Computed values

CrPS3Te, Mn_Cr in a sheet, 1 in 6 / PBEsol / lattice parameter a: 7.415 Å / unit-cell parameter b: 11.76 Å / thickness d from the bottommost to the topmost atom: 3.541 Å / mean dopant-site bond length (CN = 8): 2.582 Å / relative change in area per atom: -0.296 %
Bi4Sb2Se4Te5 (space group P1, No. 1) / r2SCAN+D3(BJ) / lattice parameter a: 4.247 Å / unit-cell parameter b: 10.53 Å / unit cell dimension c: 11.23 Å
MnBiVO5 (space group P1, No. 1), Cu_Mn, 1 in 4 / HSE06 / lattice parameter a: 5.324 Å / unit-cell parameter b: 7.070 Å / unit cell dimension c: 7.022 Å / mean dopant-site bond length (CN = 6): 2.145 Å / relative change in volume per atom: -0.243 %
Cs2PtF4Cl2 (space group I4/mmm) / r2SCAN / lattice parameter a: 7.047 Å / unit cell dimension c: 8.258 Å
Sc2TiInO (space group P4/mmm, No. 123) / r2SCAN / lattice parameter a: 4.518 Å / unit cell dimension c: 4.095 Å
ZrCoNi6 (space group P4/mmm) / PBEsol / lattice parameter a: 5.093 Å / unit cell dimension c: 3.562 Å / density: 9.029 g/cm³ / avg. NN distance rNN: 2.461 Å / mean Zr–neighbor distance (12 nearest neighbors): 2.586 Å
Zr3AlC (space group Cmcm) / r2SCAN / lattice parameter a: 3.409 Å / unit-cell parameter b: 11.67 Å / unit cell dimension c: 9.150 Å
ordered Rb0.5K0.5Cl (space group Fm-3m, No. 225), Ra_Rb, 1 in 8 / r2SCAN / lattice parameter a: 7.824 Å / mean dopant-site bond length (CN = 8): 3.293 Å / relative change in volume per atom: 4.277 %
Ga2AlPSb2 (space group P1, No. 1), As_P (next to 3 Al and 1 Ga), 1 in 6 / r2SCAN / lattice parameter a: 4.193 Å / unit-cell parameter b: 8.384 Å / unit cell dimension c: 9.370 Å / mean dopant-site bond length (CN = 4): 2.523 Å / relative change in volume per atom: 0.615 %
CoPd3 (space group P4/mmm), Pt substituting for Pd (next to 12 Pd), 1 in 24 / PBEsol / lattice parameter a: 2.695 Å / unit cell dimension c: 7.523 Å / mean dopant-site bond length (CN = 12): 2.750 Å / relative change in volume per atom: 0.107 %
Pd5Te (space group Cmmm, No. 65) / r2SCAN / lattice parameter a: 4.136 Å / unit-cell parameter b: 11.43 Å / unit cell dimension c: 4.060 Å
Ba3Cr2S6 (space group R-3c), Cs substituting for Ba, 1 in 12 / r2SCAN (remark: not the ground state) / lattice parameter a: 11.95 Å / unit cell dimension c: 12.84 Å / mean dopant-site bond length (CN = 8): 3.355 Å / relative change in volume per atom: 0.754 %